Calculated properties

According to LDA on r2SCAN+rVV10 geometries, a free-standing ZrO2 slab (parent phase: polar orthorhombic Pca21, orientation: (101), cation layers: 8) (c-axis polarization, per 37 Å² cell: 2 extra F⁻ on the positive side, 2 F in place of O on the negative side) (remark: not checked against measurements; includes the effect of the field from its faces' net charge) has an excess energy per surface area (mean of both faces, relative to the crystal and free HF and H2O at 0 K) of 0.685 J/m², an energy relative to the bulk monoclinic (P21/c) phase and free HF and H2O at 0 K of 238.2 meV per cation and an energy change from the bare film (per pair of charges put on the faces, taking up HF and giving off H2O, negative if favorable) of -3.096 eV.